Task: estimate the HSE06 result for SnPb3F4Br4 (Cm) (-0.8% uniaxial strain along [010]).
Answer: theoretical band gap 3.33 eV

Task: estimate the r²SCAN+D4 result for Ga2SiS (I-42d, tetragonal) (-1% uniaxial strain parallel to [100]).
Answer: energy relative to the unstrained cell 0.462 meV/atom and uniaxial stress, positive in tension -0.689 GPa

Task: estimate the LDA result for the Gd-Tm-In compound GdTmIn (P6_3/mmc, hexagonal) (remark: doubtful: it includes the strain energy of another functional's geometry).
Answer: energy of mixing from Tm2In and Gd2In in the P63/mmc structure -45.55 meV/atom

Q: What does r²SCAN give for the W-Pt-Cu compound WPtCu (P4/nmm, tetragonal) (-1% isotropic strain within the (110) plane)?
A: The volume is 14.1 Å³ per atom.